the reaction Cu(P(CH3)3)(acac)* → Cu(acac)* + P(CH3)3* on Al-terminated θ-CuAl2(001) precovered with 1.6 acac per nm² (1.83 nm² cell, acac: acetylacetonate) was studied in harmonic transition-state theory on r2SCAN+rVV10//rev-vdW-DF2 (remark: the same calculation in rev-vdW-DF2 missed its lab check on clean surfaces' barriers; the surface itself rearranges; an adsorbed state may be short-lived; it may split as it lands; the saddle has no imaginary mode on a rigid slab; may be too fast, as any rise to the separated fragments isn't counted), where its log10(kf/s⁻¹) at 200 °C equals 3.7, its log10(kf/s⁻¹) at 300 °C equals 5.3 and its log10(kf/s⁻¹) at 400 °C equals 6.3. Within harmonic transition-state theory on optB88-vdW//rev-vdW-DF2, the reaction SiH2F2* → SiH2F* + F* on Si/Ti-terminated Ti5Si3(0001) (remark: the same calculation in rev-vdW-DF2 missed its lab check on barriers; the program warned about an electronic state; the barrier may be too low, as DFT didn't follow the whole path) is found to have a log10(kf/s⁻¹) at 200 °C of 10.4, a log10(kf/s⁻¹) at 300 °C of 10.9, a log10(kf/s⁻¹) at 400 °C of 11.2, a log10 of the backward rate constant in site⁻¹ s⁻¹ at 300 °C and unit coverages of 1.6 and a base-10 logarithm of the reactive sticking coefficient at 300 °C of 0.0. (CH3)2NNH2* dissociation to CH3N(CH2)NH2* + H* on (CH3)3CN/Mo(110) with 2.9 (CH3)3CN species/nm² (1.75 nm² cell) was studied in harmonic transition-state theory on rev-vdW-DF2 (remark: this method missed its lab check on clean surfaces' barriers; may be too fast, as any rise to the separated fragments isn't counted), where its log10(kf/s⁻¹) at 200 °C equals 8.8, its log10(kf/s⁻¹) at 300 °C equals 9.3 and its log10(kf/s⁻¹) at 400 °C equals 9.6. the surface step Rh(acac)3* → Rh(CH3C(O)CHC(CH2)O)(acac)2* + H* on a slab of Rh(211) carrying 11.2 preadsorbed B atoms per nm² (1.78 nm² cell, acac: acetylacetonate) was studied in harmonic transition-state theory on RPBE//rev-vdW-DF2 (remark: the surface itself rearranges; may be too fast, as any rise to the separated fragments isn't counted; the reactant is unbound in this method, so this means little), where its log10(kf/s⁻¹) at 200 °C equals 3.9, its log10(kf/s⁻¹) at 300 °C equals 5.4 and its log10(kf/s⁻¹) at 400 °C equals 6.4. the reaction Al(N(CH3)2)2(dmap)* → Al(N(CH3)2)(dmap)* + N(CH3)2* on Al-terminated Ni2Al3(10-11) (dmap: 1-dimethylamino-2-propoxide) was studied in harmonic transition-state theory on rev-vdW-DF2 (remark: this method missed its lab check on barriers; the barrier may be far too high, as the path may not begin at the reactant's lowest pose), where its log10(kf/s⁻¹) at 200 °C equals 1.4, its log10(kf/s⁻¹) at 300 °C equals 3.3, its log10(kf/s⁻¹) at 400 °C equals 4.7, its log10 of the backward rate constant in site⁻¹ s⁻¹ at 300 °C and unit coverages equals -0.7 and its base-10 logarithm of the reactive sticking coefficient at 300 °C equals 0.0. Within harmonic transition-state theory on optB88-vdW//rev-vdW-DF2, the reaction Al(CH3CH(CH2)CH3)(Me-amd)* → Al(Me-amd)* + CH3CH(CH2)CH3* on Al-terminated NiAl(100) (Me-amd: N,N'-dimethylacetamidinate) (remark: the same calculation in rev-vdW-DF2 missed its lab check on barriers) is found to have a log10(kf/s⁻¹) at 200 °C of -4.2, a log10(kf/s⁻¹) at 300 °C of -1.2, a log10(kf/s⁻¹) at 400 °C of 1.0 and a log10 of the backward rate constant in site⁻¹ s⁻¹ at 300 °C and unit coverages of -1.7. the reaction Ru(hfac)2(CO)2* → Ru(hfac)(CO)2* + hfac* on Ru(0001) precovered with 3.8 CO per nm² (1.59 nm² cell, hfac: hexafluoroacetylacetonate) was studied in harmonic transition-state theory on r2SCAN+rVV10//rev-vdW-DF2 (remark: the same calculation in rev-vdW-DF2 missed its lab check on clean surfaces' barriers; a lower path may have been missed; DFT didn't follow the whole path; an earlier saddle may be higher; may be too fast, as any rise to the separated fragments isn't counted), where its log10(kf/s⁻¹) at 200 °C equals 8.4, its log10(kf/s⁻¹) at 300 °C equals 9.5, its log10(kf/s⁻¹) at 400 °C equals 10.2 and its log10(sr) at 300 °C, with sr the reactive sticking coefficient without blocking by the layer equals 0.0. Within harmonic transition-state theory on rev-vdW-DF2, the reaction Si2Cl6* → 2 SiCl3* on Ni/Si-terminated NiSi(111) precovered with 5.2 Cl per nm² (1.16 nm² cell) (remark: this method missed its lab check on clean surfaces' barriers; the search may have missed a lower arrangement of the layer; only an estimate, as no saddle converged; may be too fast, as any rise to the separated fragments isn't counted) is found to have a log10(kf/s⁻¹) at 200 °C of -16.2, a log10(kf/s⁻¹) at 300 °C of -11.4, a log10(kf/s⁻¹) at 400 °C of -8.0 and a log10(sr) at 300 °C, with sr the reactive sticking coefficient without blocking by the layer of -24.6. Within harmonic transition-state theory on rev-vdW-DF2, the reaction NiCp(NO)* → Ni(cyclo[CCHCHCHCH])(NO)* + H* on Si-terminated NiSi2(111) precovered with 2.6 N(CH3)2 per nm² (1.15 nm² cell) (remark: this method missed its lab check on clean surfaces' barriers; the barrier may be too low, as DFT didn't follow the whole path; may be too fast, as any rise to the separated fragments isn't counted) is found to have a log10(kf/s⁻¹) at 200 °C of -0.6, a log10(kf/s⁻¹) at 300 °C of 1.7, a log10(kf/s⁻¹) at 400 °C of 3.3 and a log10(sr) at 300 °C, with sr the reactive sticking coefficient without blocking by the layer of -5.3. Within harmonic transition-state theory on rev-vdW-DF2, TaBr5* + Al* → TaBr4* + AlBr* on Al3Ta(110) (Al termination, precovered with 17.2 Al per nm²) (1.4 nm² cell) (remark: this method missed its lab check on clean surfaces' barriers; the saddle has no imaginary mode on a rigid slab; may be too fast, as any rise to the separated fragments isn't counted) is found to have a log10 k_fwd (s⁻¹ per site, unit coverages) at 200 °C of 9.6, a log10 k_fwd (s⁻¹ per site, unit coverages) at 300 °C of 10.0 and a log10 k_fwd (s⁻¹ per site, unit coverages) at 400 °C of 10.3. the reaction NiCp(NO)* + H* → Ni(NO)* + CpH* on Ni(111) was studied in harmonic transition-state theory on r2SCAN+rVV10//rev-vdW-DF2 (remark: the same calculation in rev-vdW-DF2 missed its lab check on barriers; the path's real top is probably higher; only an estimate, as no saddle converged), where its log10 k_fwd (s⁻¹ per site, unit coverages) at 200 °C equals -1.7, its log10 k_fwd (s⁻¹ per site, unit coverages) at 300 °C equals 0.7 and its log10 k_fwd (s⁻¹ per site, unit coverages) at 400 °C equals 2.5. N2H4* → 2 NH2* on Cl-precovered Ir(111) (7.8 Cl/nm²) (1.03 nm² cell) was studied in harmonic transition-state theory on r2SCAN+rVV10//rev-vdW-DF2 (remark: the same calculation in rev-vdW-DF2 missed its lab check on clean surfaces' barriers; the layer rearranges into a higher form than its reference, and a lower one may exist; the search may have missed a lower arrangement of the layer; the saddle is mainly another motion than the bond's breaking), where its log10(kf/s⁻¹) at 200 °C equals 2.1, its log10(kf/s⁻¹) at 300 °C equals 4.3, its log10(kf/s⁻¹) at 400 °C equals 5.9 and its log10 of the backward rate constant in site⁻¹ s⁻¹ at 300 °C and unit coverages equals 7.4. Al(hfac)(CH3)2* -> Al(CH3)2* + hfac* on Cu(111) (hfac: hexafluoroacetylacetonate) was studied in harmonic transition-state theory on RPBE//rev-vdW-DF2 (remark: only an estimate, as no saddle converged; the reactant is unbound in this method, so this means little), where its log10(kf/s⁻¹) at 200 °C equals -18.9, its log10(kf/s⁻¹) at 300 °C equals -13.5 and its log10(kf/s⁻¹) at 400 °C equals -9.6. Within harmonic transition-state theory on optB88-vdW//rev-vdW-DF2, CC(O)CHC(CF)O* → CC(O)CHC(C)O* + F*, Al/Cu-terminated η2-CuAl(001), axes b < c < a (remark: the same calculation in rev-vdW-DF2 missed its lab check on barriers; the surface itself rearranges) is found to have a log10(kf/s⁻¹) at 200 °C of 12.8, a log10(kf/s⁻¹) at 300 °C of 12.9, a log10(kf/s⁻¹) at 400 °C of 13.0 and a log10 of the backward rate constant in site⁻¹ s⁻¹ at 300 °C and unit coverages of -6.6. the elementary step Al(CH3)2Br* → Al(CH3)Br* + CH3* on the Al-terminated D0₂₃-ZrAl3(110) slab was studied in harmonic transition-state theory on optB88-vdW//rev-vdW-DF2 (remark: the same calculation in rev-vdW-DF2 missed its lab check on barriers; no saddle, as the path falls straight to the products), where its log10(kf/s⁻¹) at 200 °C equals 13.0, its log10(kf/s⁻¹) at 300 °C equals 13.1, its log10(kf/s⁻¹) at 400 °C equals 13.1, its log10 of the backward rate constant in site⁻¹ s⁻¹ at 300 °C and unit coverages equals 11.5 and its base-10 logarithm of the reactive sticking coefficient at 300 °C equals 0.0. Within harmonic transition-state theory on optB88-vdW//rev-vdW-DF2, hydrogen loss from adsorbed C2H6 (C2H6* → C2H5* + H*) on the Mo/Si-terminated (110) slab of tetragonal MoSi2 (remark: the same calculation in rev-vdW-DF2 missed its lab check on barriers) is found to have a log10(kf/s⁻¹) at 200 °C of 2.8, a log10(kf/s⁻¹) at 300 °C of 4.4, a log10(kf/s⁻¹) at 400 °C of 5.6, a log10 of the backward rate constant in site⁻¹ s⁻¹ at 300 °C and unit coverages of 7.9 and a base-10 logarithm of the reactive sticking coefficient at 300 °C of -7.0. the reaction SiH2OH* → SiH2* + OH* on Si-terminated Mo5Si3(110) was studied in harmonic transition-state theory on rev-vdW-DF2 (remark: this method missed its lab check on barriers), where its log10(kf/s⁻¹) at 200 °C equals 3.9, its log10(kf/s⁻¹) at 300 °C equals 5.5, its log10(kf/s⁻¹) at 400 °C equals 6.6 and its log10 of the backward rate constant in site⁻¹ s⁻¹ at 300 °C and unit coverages equals 8.6. the reaction Co(EtCp)2* → Co(EtCp)* + (EtCp)* on Si-terminated CoSi2(111) precovered with 5.4 Cl per nm² (1.49 nm² cell) was studied in harmonic transition-state theory on r2SCAN+rVV10//rev-vdW-DF2 (remark: the same calculation in rev-vdW-DF2 missed its lab check on clean surfaces' barriers; includes a transfer of charge that depends on the cell, and is probably overstated; the saddle has no imaginary mode on a rigid slab; DFT didn't follow the whole path; the saddle is mainly another motion than the bond's breaking; may be too fast, as any rise to the separated fragments isn't counted), where its log10(kf/s⁻¹) at 200 °C equals -8.4, its log10(kf/s⁻¹) at 300 °C equals -4.9 and its log10(kf/s⁻¹) at 400 °C equals -2.4. Within harmonic transition-state theory on RPBE//rev-vdW-DF2, the reaction SiH3Cl* → SiH2Cl* + H* on Si-terminated TaSi2(10-12) precovered with 3.9 N(CH3)2 per nm² (1.53 nm² cell) (remark: a pose with a barely broken bond is lower; an adsorbed state may be short-lived; the saddle has no imaginary mode on a rigid slab; the layer rearranges into a higher form than its reference, and a lower one may exist; the reactant is unbound in this method, so this means little) is found to have a log10(kf/s⁻¹) at 200 °C of 5.2, a log10(kf/s⁻¹) at 300 °C of 6.2 and a log10(kf/s⁻¹) at 400 °C of 6.9. Within harmonic transition-state theory on r2SCAN+rVV10//rev-vdW-DF2, the formation of C5H5* and SiH3* from cyclo[CH(SiH3)CHCHCHCH]* on silicon-terminated HfSi(210) (axis convention b < c < a) (remark: the same calculation in rev-vdW-DF2 missed its lab check on barriers) is found to have a log10(kf/s⁻¹) at 200 °C of 8.9, a log10(kf/s⁻¹) at 300 °C of 9.7, a log10(kf/s⁻¹) at 400 °C of 10.2, a log10 of the backward rate constant in site⁻¹ s⁻¹ at 300 °C and unit coverages of 4.0 and a base-10 logarithm of the reactive sticking coefficient at 300 °C of 0.0. the reaction Hf(cyclo[CCHCHCHCH])CpCl* → HfCpCl* + cyclo[CCHCHCHCH]* on Hf/N-terminated HfN(100) was studied in harmonic transition-state theory on r2SCAN+rVV10//rev-vdW-DF2 (remark: the same calculation in rev-vdW-DF2 missed its lab check on barriers), where its log10(kf/s⁻¹) at 200 °C equals 0.3, its log10(kf/s⁻¹) at 300 °C equals 2.4, its log10(kf/s⁻¹) at 400 °C equals 3.9 and its log10 of the backward rate constant in site⁻¹ s⁻¹ at 300 °C and unit coverages equals 7.9. Within harmonic transition-state theory on RPBE//rev-vdW-DF2, the reaction SiH2F* → SiHF* + H* on Si-terminated ZrSi2(021) (axes c < a < b) is found to have a log10(kf/s⁻¹) at 200 °C of 6.4, a log10(kf/s⁻¹) at 300 °C of 7.5, a log10(kf/s⁻¹) at 400 °C of 8.3 and a log10 of the backward rate constant in site⁻¹ s⁻¹ at 300 °C and unit coverages of 4.4. the reaction Co(CH3CH(CH2)NC(CH3)NCH(CH3)CH3)* → Co* + CH3CH(CH2)NC(CH3)NCH(CH3)CH3* on Co/Si-terminated CoSi(100) precovered with 15.4 Si per nm² (1.56 nm² cell) was studied in harmonic transition-state theory on RPBE//rev-vdW-DF2 (remark: the surface itself rearranges; the layer rearranges into a higher form than its reference, and a lower one may exist; the layer is metastable), where its log10(kf/s⁻¹) at 200 °C equals 0.2, its log10(kf/s⁻¹) at 300 °C equals 2.4 and its log10(kf/s⁻¹) at 400 °C equals 3.9. the reaction TaCp2* → Ta(cyclo[CCHCHCHCH])(Cp)* + H* on N-terminated ε-TaN(10-11) was studied in harmonic transition-state theory on rev-vdW-DF2 (remark: this method missed its lab check on barriers; the barrier may be too low, as DFT didn't follow the whole path; the barrier may be far too high, as the path may not begin at the reactant's lowest pose), where its log10(kf/s⁻¹) at 200 °C equals 9.7, its log10(kf/s⁻¹) at 300 °C equals 10.5 and its log10(kf/s⁻¹) at 400 °C equals 11.1. the reaction Al(C2H5)2(Cp)* → Al(C2H5)(Cp)* + C2H5* on Al/Ru-terminated RuAl(110) was studied in harmonic transition-state theory on r2SCAN+rVV10//rev-vdW-DF2 (remark: the same calculation in rev-vdW-DF2 missed its lab check on barriers; an adsorbate's ring lies on the surface, and has nearly left its metal; the slab's lower magnetic state isn't used), where its log10(kf/s⁻¹) at 200 °C equals 11.0, its log10(kf/s⁻¹) at 300 °C equals 11.4, its log10(kf/s⁻¹) at 400 °C equals 11.7 and its log10 of the backward rate constant in site⁻¹ s⁻¹ at 300 °C and unit coverages equals 8.0. Al(CH3)2Cl* dissociation to Al(CH3)2* and Cl* on the Al/Co-terminated CoAl(110) surface at a preadsorbed CH2CHCH2 coverage of 3.3 nm⁻² (0.91 nm² cell) was studied in harmonic transition-state theory on r2SCAN+rVV10//rev-vdW-DF2 (remark: the same calculation in rev-vdW-DF2 missed its lab check on clean surfaces' barriers; the barrier may be too high, as the path starts above the reactants' lowest state; the layer rearranges into a higher form than its reference, and a lower one may exist; no saddle, and the path may rise further; the slab's lower magnetic state isn't used; may be too fast, as any rise to the separated fragments isn't counted), where its log10(kf/s⁻¹) at 200 °C equals 6.0, its log10(kf/s⁻¹) at 300 °C equals 7.1, its log10(kf/s⁻¹) at 400 °C equals 7.9 and its log10(sr) at 300 °C, with sr the reactive sticking coefficient without blocking by the layer equals 0.0.